{"formula": "diamond cubic elemental silicon", "case": "interstitial vanadium, charge 0, spin 5/2, about Td symmetry, nucleus: Si with 4 Si at 2.35 to 2.36 Å, 5.95 Å from the atom with the most spin, mean of 12 alike", "xc": "r²SCAN on HSE06 geometries", "remark": "the ground state is unsure; the isotropic part lacks core polarization", "²⁹Si Fermi contact term [MHz]": -4.27, "A_dip(²⁹Si) (A∥ = A_iso + 2A_dip) [MHz]": -0.17}